DFT results

one-shot HSE06 on r2SCAN+rVV10 orbitals and geometries predicts that a free-standing (110) slab of monoclinic (P21/c) ZrO$_{2}$ with 8 cation layers (added O coverage of 3 per 39 Å² on each face, bound as peroxide) (remark: not checked against measurements; the k-mesh can miss a band edge) has an ionisation energy (mean of both faces) of 7.76 eV, an EA (average of both surfaces) of 3.10 eV and a theoretical bandgap energy (counting any surface states) of 4.7 eV.